* Pd8AgTe2 (Cm): r2SCAN palladium 4d occupation number per atom 9.4, palladium 4d band centre (filled states only, Fermi level at zero) -2.64 eV, silver 4d occupation number per atom 9.9, silver 4d band centre (filled states only, Fermi level at zero) -4.00 eV, tellurium 5s occupation number per atom 1.7, tellurium 5s band centre (filled states only, Fermi level at zero) -12.86 eV
* C14H30O22S2Zn (P-1, triclinic): r2SCAN+rVV10 zinc 3d occupation number per atom 10, mean energy of the filled zinc 3d states measured from the valence band edge -3.76 eV, hydrogen 1s occupation number per atom 0.4, mean energy of the filled hydrogen 1s states measured from the valence band edge -7.02 eV, carbon 2p occupation number per atom 2.7, mean energy of the filled carbon 2p states measured from the valence band edge -5.19 eV